DFT results

* platinum dibismuthide (PtBi2) (space group I4/mmm), (1 0 0) slab, film thickness 10.2 Å: DFT (PBE) work function 4.39 eV
* NiPtCoMn, (110)-cut slab, ~8 Å thick, indexed on the ordered crystal's axes, outermost Mn replaced by W: DFT (PBE) work function 5.13 eV
* Ga3Ti, (100)-cut slab, ~8 Å thick, outermost Ga replaced by Al: DFT (PBEsol) work function 4.44 eV
* NiPtTi2Si2 (space group P2_1/m), (0 1 0) slab, film thickness 7.4 Å: DFT (PBE) work function 4.54 eV
* ordered Zr0.5Ti0.5Si (space group Pmc2_1), (0 1 0) slab, film thickness 10.4 Å: RPBE work function 3.33 eV
* Ag3Ni, (111)-cut slab, slab thickness of about 9 Å: DFT (PBEsol) work function 4.75 eV
* Sn2TaS5Se, atomically thin sheet: DFT (PBE) work function 5.64 eV
* epsilon-iron monosilicide, (0 0 1) slab, film thickness 4.4 Å: DFT (PBEsol) (remark: doubtful) work function 4.64 eV
* La2C2IBr, sheet: DFT-LDA (remark: doubtful) work function 5.26 eV
* Ge2S3Se, Cl substituting for S (site 2 of 3) in a sheet, 1 in 18: DFT-LDA (remark: doubtful) work function 5.86 eV
* WGeSi (space group I4mm), (110) surface, 6.9 Å film: DFT (PBE) work function 4.21 eV
* h-zirconium ruthenium phosphide (space group P-62m), (10-10) slab, film thickness 5.6 Å: DFT (PBE) work function 3.63 eV
* gallium selenide (GaSe), neutral Ga-on-Se antisite in a sheet, 36-atom simulation cell: DFT (PBEsol) (remark: doubtful) work function 4.94 eV
* VZrC2 (space group R-3m), (10-10) slab, film thickness 5.4 Å: DFT (PBEsol) work function 3.88 eV
* iron (Fe), (0001)-cut slab, slab thickness of about 10 Å: r2SCAN meta-GGA (remark: doubtful) work function 5.24 eV
* ordered Pb2Si0.5Ge0.5 (space group P4/mmm), (1 0 1) slab, film thickness 12.4 Å: PW91 work function 3.73 eV
* orthorhombic copper diselenide, (1 0 0) slab, film thickness 5.0 Å: optB88-vdW work function 5.23 eV
* ordered Hf0.5Zr0.5SeTe (space group P2/m), atomically thin sheet, 1-layer-thick film: DFT (PBEsol) work function 4.98 eV
* rocksalt scandium monosulfide, (1 1 0) slab, film thickness 5.5 Å: optB86b-vdW work function 3.14 eV
* WTiGe2Si2 (space group F222), (1 1 0) slab, film thickness 4.1 Å: DFT (PBEsol) work function 4.29 eV
* TiTaC2 (space group R-3m), (11-20) surface, 7.7 Å film: DFT (PBEsol) work function 4.01 eV
* AuPd, (11-20)-cut slab, around 7 Å thick, {110} surface in the parent cubic setting, substitutional Pt on the outermost Pd sites: r2SCAN meta-GGA work function 5.06 eV
* Al2CuCo (space group P4/mmm), (1 1 0) slab, film thickness 10.2 Å: r2SCAN meta-GGA (remark: doubtful) work function 4.67 eV
* TiSTe (space group P3m1), atomically thin sheet, 2-layer: PBE+D3(BJ) (remark: doubtful) work function 4.59 eV